[DFT-r2SCAN] BeAl₂S₄ in No. 121: formation energy per atom = -1.2 eV/atom
[DFT-r2SCAN] LaCo₂Ga in No. 51: formation energy per atom = -0.3 eV/atom
[DFT-r2SCAN] Hf₃NiP₂ in No. 62: formation energy per atom = -1.1 eV/atom
[DFT-r2SCAN] Chevrel phase LiMo6Se8 in R-3: formation energy per atom = -0.7 eV/atom
[r2SCAN+rVV10] Ge3Te2S in P-3m1: formation energy per atom = 0.0 eV/atom
[DFT-r2SCAN] Fe₂ReAl in No. 225: formation energy per atom = -0.1 eV/atom
[DFT-r2SCAN] Ti5NbO12 in C2/m: formation energy per atom = -3.2 eV/atom
[DFT-r2SCAN] Zr3RhO in Cmcm: formation energy per atom = -1.5 eV/atom